Computed values

Calculations on AgCuHgGeS4 in I-4 with PET-MAD-S 1.6 (machine-learned potential) (remark: without LO-TO splitting) yield a highest Γ-point phonon frequency of 348 cm^-1. Calculations on Ga4NP2As in R3m (at 6 GPa) with CHGNet 0.3.0 (machine-learned potential) (remark: without LO-TO splitting) yield a highest Γ-point phonon frequency of 398 cm^-1. With HSE06, we obtain for CdCuOS in P4/nmm (+1.5% biaxial strain parallel to (100), zero out-of-plane strain) (remark: without LO-TO splitting) a highest Γ-point phonon frequency of 615 cm^-1. With PBEsol, we obtain for HfRuRhGa in F-43m (remark: without LO-TO splitting) a highest Γ-point phonon frequency of 215 cm^-1.